Simulation summary

Calculations on a neutral zirconium vacancy defect in yttrium zirconium oxide Y2ZrO5 (space group C2/c, no. 15) (calculated in a cell of 32 atoms) with HSE06 (remark: doubtful: the cell, or its vacuum, may be too small for this result) yield a theoretical widest DOS gap near the Fermi level EF of 3.176 eV, a theoretical energy gap between occupied and unoccupied states of 1.884 eV, a total spin magnetic moment of the cell of 2 Bohr magnetons and a maximum local spin moment of 0.792 Bohr magnetons.